{"formula": "La8Au2Ag", "sg": "C2/m", "xc": "MGGAC", "density of states within about 0.4 eV of the Fermi level [states/eV per atom]": 1.029}
{"formula": "MgAgZn2Se4", "sg": "Fmm2", "xc": "optPBE-vdW", "density of states within about 0.4 eV of the Fermi level [states/eV per atom]": 0.509}
{"formula": "Ti4NbMo3Fe4", "sg": "P2/m", "case": "at 16 GPa", "xc": "LDA", "density of states within about 0.4 eV of the Fermi level [states/eV per atom]": 1.040}
{"formula": "InGa2NAs2", "sg": "P3m1", "xc": "GGA-PBEsol", "density of states within about 0.4 eV of the Fermi level [states/eV per atom]": 0.151}
{"formula": "TaTiNbW4Cr", "sg": "Cm", "xc": "r2SCAN+rVV10", "density of states within about 0.4 eV of the Fermi level [states/eV per atom]": 0.836}
{"formula": "TiAlMo12", "sg": "P2/m", "case": "at 6 GPa", "xc": "GGA-PBEsol", "density of states within about 0.4 eV of the Fermi level [states/eV per atom]": 0.605}
{"formula": "TaO3", "sg": "Pm-3m", "xc": "MS-B86bl", "density of states within about 0.4 eV of the Fermi level [states/eV per atom]": 0.717}
{"formula": "RuGe2", "sg": "Cmce", "xc": "HSE06", "density of states within about 0.4 eV of the Fermi level [states/eV per atom]": 0.433}